Nb₂SrBa₃O₉ in P3̄m1, #164, N substitutional on O (6-fold site), 1 out of 18
functional: GGA-PBEsol
substitutional energy: 5.1 eV